First-principles data

Formula & Symmetry & System & Theory & Result \\
\hline
ZrMo2Ga4 & I4/mmm & - & LAK & density of states within about 0.4 eV of the Fermi level 0.477 states/eV per atom \\
Mn$_5$Fe$_3$Co$_4$Sn$_2$Si$_2$ & I$\bar{4}$2m & - & DFT-PBEsol & volume 12 Å³/atom \\
6H-BaFeO3 & P63/mmc & As substituting for Fe (site 2 of 2), 1 in 6 & DFT-HSE06 & net spin moment of the cell 17 μB; largest spin moment on one atom 4.119 μB \\
Ga3AlSe4 & P3m1 & - & PET-MAD-S 1.6+D3(BJ) (machine-learned potential) & elastic constant C44 9.04 GPa; Poisson's ratio (Hill average) 0.249 \\